First-principles data

crystal & case & theory & theoretical band gap [eV] \\
\hline
Chevrel-phase Mo$_6$NaSe$_8$ & (0001) biaxial strain, ε = +1.2% & DFT-PBEsol & 0.00 \\